DFT results

## CrCuTe$_4$ (P2/m, no. 10), (100)-plane biaxial strain: +1.5%
HSE06 hybrid DFT results
net magnetic moment: 0.51 μB per atom

## TiTaMnNi (F$\bar{4}$3m, no. 216), at the lattice parameters of TiTaMnIr
TPSS results
net magnetic moment: 0.00 μB per atom

## InGa$_3$TiSb$_5$ (R3m, no. 160), at the lattice parameters of InGa$_3$AlSb$_5$
WC results
net magnetic moment: 0.10 μB per atom

## MnPbF6 (P-1), on the lattice of MnSnF6
DFT (PBEsol) results
net magnetic moment: 0.00 μB per atom